DFT results

Compound, Space group, Case, Theory, Remark, Result
film of cubic SrPd2(111) on hexagonal Ru(0001), -, -, r²SCAN+rVV10, -, ideal work of separation (W_sep) 2.76 J/m^2; shortest interatomic distance across the interface 2.73 angstrom; work function difference (SrPd2 minus Ru) -2.15 eV
NaCa2IO6, P21/c, -, r²SCAN+rVV10, -, volume per atom 12.5 Å³ per atom
Ni(111) in contact with Li2O(110), -, -, r²SCAN+rVV10, this method failed a lab check: a work of adhesion's change between two substrates, separation work 1.27 J/m^2; Wad (capped at 2γ_metal) 1.27 J/m^2; Young's contact angle 119 °
InGeSe, R-3m, -, derived from HSE06 and from an estimate of the branch point (r²SCAN+rVV10), -, shifted branch-point energy relative to the conduction band minimum -0.65 eV
P21/c Ca3WO6(010) on F-43m ErNiSb(110), -, -, r²SCAN+rVV10, -, ideal work of separation (W_sep) 1.38 J/m^2; shortest interatomic distance across the interface 2.13 angstrom; interface dipole (ID) -0.495 eV
"In0.0625Ga0.9375As0.6875Sb0.3125/InxAl1−xAs (x = 0.625) heterostructure, strained to InP (001)", -, -, HSE06 with spin–orbit coupling, -, CBO (In0.625Al0.375As − In0.0625Ga0.9375As0.6875Sb0.3125) 0.0517 eV; VBO (In0.0625Ga0.9375As0.6875Sb0.3125 − In0.625Al0.375As) 0.492 eV; theoretical band gap of In0.0625Ga0.9375As0.6875Sb0.3125 0.605 eV; theoretical band gap of In0.625Al0.375As 1.15 eV
YGe/Ge(100) Schottky junction, -, -, r²SCAN, -, interface energy E_int 0.641 J/m^2
film of NaCl-type TbAs(100) on hexagonal CaIn2P2(0001), -, -, r²SCAN+rVV10, -, shortest interatomic distance across the interface 2.68 angstrom; interface dipole (ID) -0.483 eV
film of hexagonal SrCuAs(10-12) on tetragonal AlInAs2(100) [zincblende (110)], -, -, r²SCAN+rVV10, -, ideal work of separation (W_sep) 1.36 J/m^2; shortest interatomic distance across the interface 2.43 angstrom; interface dipole (ID) -1.39 eV
"I4/mmm In(001) on C2/c Cu6Sn5(001), fit 4", -, -, r²SCAN+rVV10, -, ideal work of separation (W_sep) 1.51 J/m^2; shortest interatomic distance across the interface 2.59 angstrom; work function difference (In minus Cu6Sn5) -0.429 eV
film of cubic GaAs(100) on tetragonal Cu2ZnGeSe4(001), -, -, r²SCAN+rVV10, -, ideal work of separation (W_sep) 1.33 J/m^2; shortest interatomic distance across the interface 2.32 angstrom; interface dipole (ID) 0.445 eV
"ZnxCd1−xSe (x = 0.375)/Cd0.6875Mg0.3125S0.3125Se0.6875 heterostructure, strained to GaSb (001)", -, -, HSE06 with spin–orbit coupling, -, CBO (Cd0.6875Mg0.3125S0.3125Se0.6875 − Zn0.375Cd0.625Se) 0.186 eV; VBO (Zn0.375Cd0.625Se − Cd0.6875Mg0.3125S0.3125Se0.6875) 0.362 eV; theoretical band gap of Zn0.375Cd0.625Se 1.49 eV; theoretical band gap of Cd0.6875Mg0.3125S0.3125Se0.6875 2.03 eV
bilayer with GeBi2Te4 on top of WSTe, -, -, r²SCAN+rVV10 with HSE06 band edges, "unreliable, as it has next to no gap; this method failed a lab check: barrier for holes", VBO (WSTe − GeBi2Te4) 0.655 eV
Zn0.375Cd0.625S0.0625Se0.9375/AlAs0.5Sb0.5 on InP(110), -, -, HSE06 with spin–orbit coupling, -, VBO (Zn0.375Cd0.625S0.0625Se0.9375 − AlAs0.5Sb0.5) -1.00 eV; theoretical band gap of Zn0.375Cd0.625S0.0625Se0.9375 1.66 eV; theoretical band gap of AlAs0.5Sb0.5 1.52 eV
antifluorite Be2C(111) on rhombohedral RbYS2(0001), -, -, r²SCAN+rVV10 with HSE06 band edges, -, VBO (Be2C − RbYS2) -1.35 eV; CBO (Be2C − RbYS2) -2.66 eV
Ru(0001) in contact with BeO(10−10), -, -, r²SCAN+rVV10 with HSE06 band edges, -, Schottky barrier to the conduction band 5.46 eV
Y4AlN3, P63/mmc, (10-12) surface, r²SCAN, -, surface energy σ 1.44 J/m^2
I-42d CuBS2(110) on Fm-3m CaO(100), -, -, r²SCAN+rVV10 with HSE06 band edges, -, VBO (CuBS2 − CaO) -0.606 eV; CBO (CuBS2 − CaO) -3.18 eV
β-TeO3(0001) on hexagonal WSe2(0001), -, -, r²SCAN+rVV10 with HSE06 band edges, -, VBO (TeO3 − WSe2) -3.19 eV; CBO (TeO3 − WSe2) -1.46 eV
film of cubic Ca3SnO(100) on B1 HoN(100), -, -, r²SCAN+rVV10, -, ideal work of separation (W_sep) 1.17 J/m^2; shortest interatomic distance across the interface 2.25 angstrom; interface dipole (ID) -0.594 eV
orthorhombic Ag2O3(010) on cubic CdSe(110), -, -, r²SCAN+rVV10 with HSE06 band edges, -, VBO (Ag2O3 − CdSe) -1.03 eV; CBO (Ag2O3 − CdSe) -0.719 eV
bilayer with BiOBr on top of ZrS2, -, -, HSE06 with r²SCAN's spin-orbit shift, -, theoretical band gap of ZrS2 1.98 eV; theoretical band gap of BiOBr 3.08 eV
Pd(111) in contact with LaAlO3(10−14), -, -, r²SCAN+rVV10, this method failed a lab check: a work of adhesion's change between two substrates, separation work 1.36 J/m^2; Wad (capped at 2γ_metal) 1.36 J/m^2; Young's contact angle 106 °
film of hexagonal MnSb(10-10) on cubic TiN(100), -, -, r²SCAN+rVV10, -, ideal work of separation (W_sep) 0.816 J/m^2; shortest interatomic distance across the interface 2.94 angstrom; work function difference (MnSb minus TiN) 1.87 eV